First-principles data

ordered ScGa0.5Al0.5O3 in No. 146 (sheared by +2.25% between the [0001] and [1-100] axes) was studied in PBE (remark: doubtful), where its m_h* (harmonic average over directions) equals 1.555 mₑ.

ordered PbS0.5Se0.5 in No. 156 was studied in PBEsol, where its m_h* (harmonic average over directions) equals 0.256 mₑ, its single-crystal elastic constant C11 equals 55.25 GPa, its single-crystal elastic constant C12 equals 57.31 GPa, its single-crystal elastic constant C13 equals 10.19 GPa and its single-crystal elastic constant C33 equals 72.60 GPa.

Within PBE, karrooite (MgTi2O5) in Cmcm (+1% biaxial strain in the (100) plane) (remark: doubtful) is found to have a m_h* (harmonic average over directions) of 1.112 mₑ.

Within PBE, ordered Mg0.5Cd0.5PbO2 in No. 6 (remark: doubtful) is found to have a m_h* (harmonic average over directions) of 2.781 mₑ.

Within mBJ, ordered SrHf0.5Ti0.5O3 in No. 38 (sheared by +4.5% between the [001] and [100] axes) (remark: doubtful) is found to have a m_h* (harmonic average over directions) of 1.587 mₑ.

Li4PCl in No. 166 (ε_biax = +2% in the (0001) plane, all other strains zero) was studied in revPBE+D3(BJ) (remark: doubtful), where its m_h* (harmonic average over directions) equals 0.537 mₑ.

Within PBE+D3(BJ), 1T-SnSSe (biaxial ε_∥ = -0.75%, (0001) plane) (remark: doubtful) is found to have a m_h* (harmonic average over directions) of 0.599 mₑ.

A sheet of WMoS4 (+0.75% biaxial strain in its plane) was studied in GFN1-xTB (tight binding), where its m_h* (harmonic average over directions) equals 1.087 mₑ, its strain energy per atom equals 1.295 meV per atom and its mean normal membrane stress (tension positive) equals 0.895 N/m.

Within PBEsol, Zr2PbBaO6 in No. 38 (remark: doubtful) is found to have a m_h* (harmonic average over directions) of 1.632 mₑ.

Sn2PbCaO6 in No. 123 was studied in LDA (remark: doubtful), where its m_h* (harmonic average over directions) equals 1.657 mₑ.

Within LDA, PtZrS4 in No. 10 is found to have a m_h* (harmonic average over directions) of 0.533 mₑ.

Within PBEsol, Ge2COS in Cc is found to have a m_h* (harmonic average over directions) of 1.602 mₑ.